Computed values

r2SCAN gives Ag₄AuIn (C2/m) a principal EFG component Vzz at the In site of 1.90 ×10²¹ V/m², an EFG asymmetry parameter η at the In site of 0.83, an unsigned quadrupole coupling constant (QCC) of In of 35.5 MHz and a highest In NQR frequency of 5.58 MHz.